Formula & System & Method & Nearest-neighbor O-P distance (charge state 0) [Å] \\
\hline
InP & interstitial oxygen atom & DD-RSH-CAM & 1.57 \\